DFT results

* SiH2(NH2) → SiH(NH2) + H (gas phase): r2SCAN-D4//ωB97X-D3(BJ) (remark: not checked against measurements) energy required to break the bond at T = 0 K 2.40 eV
* missing O atom at the 180° domain boundary on (10-10) in wurtzite-phase ZnO, zigzag inversion domain wall IDB*, defect charge 0, one defect in every 101 Å² of wall plane, wall held planar throughout its motion: HSE06 on r2SCAN+rVV10 geometries (remark: not checked against measurements) easier-direction activation barrier for a domain-wall step across the defect 1.388 eV, domain-wall step barrier through the defect, harder direction 1.396 eV, ΔE_barrier for the DW to pass the defect, overall, easier direction 1.549 eV, overall barrier to wall passage through the defect, higher-barrier direction 1.549 eV, barrier to domain-wall motion in the defect-free reference, same wall area 1.474 eV
* adsorbate-free Mo (110) facet, C atom (bonded to O and Mo, and to 3 Mo of the surface; C-O 1.36 Å, C-Mo 2.51 Å, C-surface Mo 2.02 to 2.28 Å; one of 2 alike) of intact adsorbed Mo(CO)6, areal coverage of 0.89 per square nanometer: PBEsol ΔSCF on r2SCAN+rVV10 geometries (remark: not checked against measurements; partly dissociated, with a bond stretched by over 18%) chemical shift ΔE_b of the C 1s photoelectron line after adding the work function of the surface without adsorbates, taking C attached to O and Mo in gas-phase Mo hexacarbonyl as zero -4.13 eV
* a free-standing (101) film of 8 cation layers cut from tetragonal (P42/nmc) HfO2, indexed on a 3.6 × 3.6 × 5.2 Å cell, in-plane lattice relaxed, with areas as cut, bare: PBEsol on r2SCAN+rVV10 geometries (remark: not checked against measurements) energy of the parent bulk crystal relative to the bulk monoclinic (P21/c) phase 134.8 meV per cation